Calculated properties

Calculations on a defect pair of La incorporated on the Hf sublattice and La incorporated on the Hf sublattice (La_Hf–La_Hf) in o-HfO₂ (space group Pca2₁, orthorhombic) (charge -1, spin 1/2, about C1 symmetry, nucleus: O with 3 Hf at 2.07 to 2.14 Å, 2.68 Å from the atom with the most spin) with r2SCAN on HSE06 geometries (remark: this charge is never the stable one; the defect's images may have set the spin's place; the electron may be partly the host's own; in a test radical the isotropic part was over 25% off the all-electron value) yield an isotropic hyperfine parameter a for ¹⁷O of -8.15 MHz and a uniaxial hyperfine constant b of the oxygen-17 nucleus (A∥ = a + 2b) of -8.04 MHz.
Calculations on Mo on Al's site in alpha-Al2O3 (space group R-3c) (charge -1, spin 1, about C3 symmetry, nucleus: O with 3 Al at 1.80 to 2.00 Å and 1 Mo at 2.12 Å, 2.12 Å from the atom with the most spin, mean of 3 alike) with HSE06 hybrid DFT yield an isotropic hyperfine parameter a for ¹⁷O of 1.27 MHz, a uniaxial hyperfine constant b of the oxygen-17 nucleus (A∥ = a + 2b) of -1.71 MHz, a ¹⁷O quadrupolar coupling constant C_Q of 2.44 MHz, an electric field gradient asymmetry parameter of 0.61, a Voronoi atomic spin population ρ of 0.047 electrons and a PAW-sphere p spin population of the atom of 0.010 electrons.